Simulation summary

## Pb₆STe₄Se (space group Cm, no. 8)
DFT-PBEsol results
V/N: 31 Å³/atom

## double perovskite Cs₂AgAuCl₆ (space group I4/mmm, no. 139), (100) surface plane, 7.2 Å thick
DFT (r2SCAN) results
ionization potential (IP): 6.5 eV